Computed values

Cu2SbPS8 (space group C2) | HSE06+D3(BJ) (remark: doubtful) | mean electron mass 0.79 m_e
YScV₂O₈ (space group I4̄, No. 82) | r2SCAN | mean electron mass 2.21 m_e
Cs₂KTl₃I₆ (space group Cm, No. 8) | PBEsol | mean electron mass 0.37 m_e
Pb₂Sn₂MgTe₅ (space group R3m, No. 160) | HLE17 | mean electron mass 0.19 m_e
MnNi₂O₆ (space group P3̄1m, No. 162) | MGGAC | mean electron mass 1.09 m_e
Ag₂LaYSe₄ (space group P2/m, No. 10) | MGGAC (remark: doubtful) | mean electron mass 0.92 m_e
YAlP₂ (space group P3m1, No. 156) | r2SCAN | mean electron mass 0.57 m_e
Sr₂AuP (space group Fm3̄m, No. 225) | LDA | mean electron mass 0.12 m_e